InGaSe2 (R3m) by HSE06 → calculated smallest direct gap 1.269 eV
ZrMoPBr (Pmm2) by optB88-vdW → density of states within about 0.2 eV of the Fermi level 0.366 states/eV per atom, mean Fermi velocity 4.302 10⁵ m/s